Computed values

a free-standing (010) film of 6 cation layers cut from polar orthorhombic (Pca21) Hf0.5Zr0.5O2 (polar axis c, Hf and Zr in alternate planes, 2×1 cell, bare, doped with 1 Ge for Hf per 53 Å² cell, dopants in the second cation layer) was studied in LDA on r2SCAN+rVV10 geometries (remark: not checked against measurements), where its Ge doping energy ΔE with uptake of GeO2 (rutile) and release of HfO2 (monoclinic) equals -0.108 eV per Ge and its ΔE_vac(doped) − ΔE_vac(undoped) with ΔE_vac taken as dopant-side face minus far face equals 0.14 eV.